Simulation summary

polar orthorhombic (Pca21) HfO2 with Al on 12.5% of the cation sites and compensating vacancies on 3.12% of the O sites, (001) film at -2% biaxial strain, one quasi-random Hf28Al4O62 cell, single domain, axis 1 the long one and 3 along the polarization as counted from fluorite | GGA-PBEsol (remark: not checked against measurements; a more distorted form of the stress-free polar phase is lower) | d33,eff of a clamped film along the film normal: -4.69 pm/V
gaseous MoCp2H2, name: bis(cyclopentadienyl)dihydridomolybdenum | PBE0-D3(BJ)//ωB97X-D3(BJ) (remark: not checked against measurements) | vertical IE: 6.27 eV | adiabatic ionization energy: 6.10 eV
clean (110) facet of Mo, reaction C6H6N* + H2O → aniline + OH* at a full inhibitor layer of aniline (bound by aniline → C6H6N* + ½ H2; 2.6 per nm²), 1.54 nm² supercell | r2SCAN+rVV10 | d_TS(H–N) of the bond formed in the reaction: 1.43 angstrom | O–H separation at the saddle point for the bond that breaks: 1.07 angstrom | shorter of the two scissile nitrogen–molybdenum bond distances at the transition state: 2.29 angstrom | longer of the two scissile N–Mo bond lengths in the TS geometry: 3.22 angstrom | C-Mo interatomic distance at the TS geometry (min. of 9 bonds broken in the reaction): 2.20 angstrom | longest carbon–molybdenum distance in the transition state among the 9 such bonds broken in the reaction: 3.47 angstrom
a free-standing (111) film of 5 cation layers cut from cubic P-43m ZrO2, in-plane lattice relaxed, with areas as cut, bare, held to its symmetry | r2SCAN+rVV10 (remark: not checked against measurements; keeps its phase only while its symmetry is held) | ⟨q_Bader⟩ of cations in cation layer 1 (numbered from the higher-E_vac side): 2.68 e | ⟨q_Bader⟩ of cations in cation layer 2 (numbered from the higher-E_vac side): 2.70 e | ⟨q_Bader⟩ of cations in cation layer 3 (numbered from the higher-E_vac side): 2.70 e | ⟨q_Bader⟩ of cations in cation layer 4 (numbered from the higher-E_vac side): 2.70 e | ⟨q_Bader⟩ of cations in cation layer 5 (numbered from the higher-E_vac side): 2.68 e
β-SiC, Si-site vanadium, defect charge +1, concentration 1e20 cm⁻³, carrier-phonon scattering not included | PBEsol (partly with r2SCAN force constants) + T-matrix and Boltzmann transport (remark: the same calculation in r2SCAN missed its lab check on dopants that give free carriers; the defect's scattering is probably a little low; may not be converged in the phonon mesh; from a small supercell, whose images affect the defect strongly) | 200 K lattice thermal conductivity: 409 W/m·K | 400 K lattice thermal conductivity: 199 W/m·K | 600 K lattice thermal conductivity: 136 W/m·K
TiB₂ [P6/mmm], Al diffusion via vacancies, occupying the Ti lattice site, associated with a missing Ti atom | PBEsol on r2SCAN geometries (remark: not checked against measurements; may not be converged with the cell's size) | binding energy of the solute–vacancy pair (positive values mean binding): 0.08 eV
amorphous multicomponent oxide with In, Ga and Zn cations in a mole ratio of 2:1:2, O atom (bonded to 3 In and 1 Zn; 3.39 Å from the defect) at an O vacancy (charge +2; the missing O was bonded to 2 In, 1 Ga and 1 Zn; nearest metals Ga at 2.1 Å, Zn at 2.4 Å, In at 2.4 Å, In at 2.6 Å and Ga at 3.2 Å) | r²SCAN (remark: not checked against measurements; a learned potential made the glass; without the cell's charged background, about 0.2 eV higher per unit of positive charge; with the core hole its sign may differ) | O 1s binding energy shift in the initial-state approximation, relative to the O mean in the pristine film: 0.35 eV | defect-induced initial-state shift in the O 1s binding energy of the same atom: -0.01 eV
MoP [P-6m2], free-standing 1.11 nm thick (0001) film, 7 atomic layers, both faces Mo-terminated, with 5.5 H atoms/nm² adsorbed in an ordered layer on the top face | PBEsol + non-self-consistent spin-orbit coupling on rescaled r2SCAN geometries | density of states at the Fermi energy per conductor atom: 0.918 states/(eV atom)
wurtzite GaN alloyed with Y at 33.3% of the cation sites, (0001) film with ε_xx = ε_yy = +2% in the film plane, one Ga₃₂Y₁₆N₄₈ SQS supercell, all dipoles reversed together via the layered hexagonal structure | LDA | half the switched polarization along c: 96.5 μC/cm²
hcp Ru, diffusion of the Pt_Ru-V_Ru complex, path: the lowest for long-range travel within one plane | r²SCAN (remark: a rival form or path lies close; the same calculation in PBEsol missed its lab check) | volume of migration, defined as +∂E_m/∂p: 2.9 Å3 | strain derivative of the migration barrier for biaxial strain in the (001) plane (tensile positive): -87 meV/% | lowest (signed) strain coefficient of the migration energy among orientations, under uniaxial tension along [100]: -59 meV/% | largest (most positive) strain coefficient of the migration energy among orientations, under uniaxial tension along [100]: 23 meV/%
amorphous oxide of In and Zn in the atomic ratio 1:2, In atom (neighbours O at 2.13, 2.14, 2.15, 2.15, 2.27 and 2.36 Å; nearest metal Zn at 3.08 Å; 6.1 Å from the defect) at an O vacancy holding one H (charge 0; as H on metal; the missing O was bonded to 4 Zn; nearest metals Zn at 1.7 Å, Zn at 1.8 Å, Zn at 2.3 Å, Zn at 3.2 Å and Zn at 3.4 Å) | LAK on r2SCAN geometries (remark: not checked against measurements; a learned potential made the glass; the isotropic part lacks core polarization; this form is never the stable one in HSE06) | isotropic ¹¹⁵In HFCC: 25.1 MHz | ¹¹⁵In A-tensor principal value (smallest by absolute value): 24.6 MHz | second-strongest principal hyperfine coupling to the indium-115 nucleus: 24.8 MHz | principal ¹¹⁵In hyperfine coupling constant of greatest magnitude: 26.0 MHz
transition state of the gas-phase reaction Al(CH3CH(CH3)O)(CH3)2 + cyclo[CH2SiH2CH2SiH2] → Al(CH2SiH2CH2SiH2CH3)(CH3CH(CH3)O)(CH3), singlet path; second reactant: a molecular model of a carbosilane ring of two Si; surface modeled: a low-k organosilicate | ωB97X-D3(BJ) (remark: another of the model's groups binds in the highest saddle, which may lie too low) | length of the Al-C bond being cleaved: 2.05 angstrom | Mayer bond order for the Al-C bond being cleaved: 0.64 | length of the Si-C bond being cleaved: 2.26 angstrom | Mayer bond order for the Si-C bond being cleaved: 0.48 | r_Al–C (forming bond): 2.07 angstrom | Mayer bond order (MBO) of the Al–C bond being formed: 0.62
ferroelectric LiNbO₃, Na_Nb defect | HSE (remark: not converged with the cell's size; the carriers may be the host's own; a charge may not be stable; the host's gap is unsure) | (4+/3+) thermodynamic transition level above the valence band edge: 0.88 eV | (4+/3+) thermodynamic transition level below the conduction band edge: 4.35 eV
the gas-phase dissociation Hf(NH2)4⁺ → Hf(NH2)3 + NH2⁺ | ωB97M-V//ωB97X-D3(BJ) (remark: not checked against measurements) | energy of dissociation at 0 K: 7.42 eV
LaMg₂Pd [Cmcm], r2SCAN cell and atomic positions, with b > c > a | r2SCAN+SOC | ρ₀λ product along a (constant mean free path approximation): 14.4 ×10⁻¹⁶ Ω m² | ρλ along the b axis at constant λ: 43.5 ×10⁻¹⁶ Ω m² | resistivity–mean free path product for transport along c, constant-λ approximation: 24.0 ×10⁻¹⁶ Ω m² | ρ·λ (constant-MFP model, with ρ taken as 3/Tr σ): 22.4 ×10⁻¹⁶ Ω m²
TiC [Fm3̄m], one B atom captured by the Ti monovacancy | r2SCAN+rVV10 on rescaled r2SCAN geometries (remark: not checked against measurements; the lone vacancy reconstructs, with host C displaced off the lattice sites) | base-10 logarithm of the number of vacancies per host atom needed to bind half of the boron atoms at 100 °C: -43.8 | base-10 logarithm of the number of vacancies per host atom needed to bind half of the boron atoms at 400 °C: -24.6 | base-10 logarithm of the number of vacancies per host atom needed to bind half of the boron atoms at 800 °C: -15.7
substitutional Rh on the Ni site in amorphous Ni₅₅W₄₅, site-averaged | r²SCAN (remark: not checked against measurements; a learned potential made the glass; some hops end in hardly any well; sites were chosen for an easy hop of the host's atom) | barrier to jump into a neighbouring Ni vacancy: 0.74 eV
an O vacancy holding two H in amorphous In-Ga-Zn oxide (In:Ga:Zn = 2:1:3), 7 sampled sites that can trap electrons, Fermi level at the conduction band minimum | r²SCAN (remark: a learned potential made the glass; not checked against measurements) | fraction of sites with thermodynamically stable charge state +2: 100 %
the gas-phase abstraction Al(CH3)3 + H → Al(CH2)(CH3)2 + H2 | transition-state theory with Eckart tunneling on PW6B95-D3(BJ)//ωB97X-D3(BJ) | decadic logarithm of the reaction rate constant in cm³ per molecule per second at 100 °C in the high-pressure limit: -12.8 | decadic logarithm of the reaction rate constant in cm³ per molecule per second at 200 °C in the high-pressure limit: -12.2 | decadic logarithm of the reaction rate constant in cm³ per molecule per second at 300 °C in the high-pressure limit: -11.8 | decadic logarithm of the reaction rate constant in cm³ per molecule per second at 400 °C in the high-pressure limit: -11.5
a rearranged form of fluorinated wurtzite ZnO(10-10), with F, after replacing 4.5 O per nm² by 2 F each, 1.34 nm² cell | r2SCAN+rVV10 (remark: a rebuilt layer, which a real surface needn't reach) | mean atoms-in-molecules (AIM) charge by Bader partitioning for added F with Zn coordination number 2: -0.75 e | mean bonded F-Zn interatomic distance, added F attached to 2 Zn: 1.925 angstrom
gas-phase dissociative electron attachment e⁻ + RhCp2 → RhCp + Cp⁻ | PBE0-D3(BJ)//ωB97X-D3(BJ) (remark: not checked against measurements) | thermochemical onset at 0 K: 1.98 eV
LuNiGe₃ [Cmmm], r²SCAN geometry, c < a < b setting | r2SCAN+SOC + Boltzmann transport with a constant mean free path (remark: not checked against measurements) | orbital contribution to the transverse MR ratio (3-axis avg., B·λ = 100 T·nm): 2.3 % | orbital contribution to the transverse MR ratio (3-axis avg., B·λ = 1000 T·nm): 62 % | orbital LMR at B × MFP = 100 T nm (mean of three axes): 0.79 % | orbital LMR at B × MFP = 1000 T nm (mean of three axes): 15 %
an O vacancy near the interface of SiO2 on Si3N4, 5.1 Å into the amorphous SiO2 from interface 1, at a site bonded to 2 Si, Fermi level at the VBM of amorphous Si3N4, against O2 molecules | HISS (remark: one site in one model; includes a wider rearrangement of the stack; not checked against measurements) | defect formation energy E_f for q = +1: 4.35 eV
amorphous multicomponent oxide with In, Ga and Zn cations in a mole ratio of 1:3:6, Zn atom (bonded to 5 O at 2.00 to 2.21 Å), defect-free quenched configuration #1 | HSE06 on r2SCAN geometries (remark: such values missed their lab check; a learned potential made the glass; the sign means little, as η is near 1) | ⁶⁷Zn quadrupole coupling C_Q (eQV_zz/h): -19.6 MHz